## C₂N₂S [Pbca], (100) in-plane biaxial strain of +2%
RS-DDH results
calculated minimum vertical band gap: 6.691 eV

## cesium bromodichloride [P6₃/mmc]
LDA results
directionally averaged hole effective mass (harmonic mean): 2.405 m_0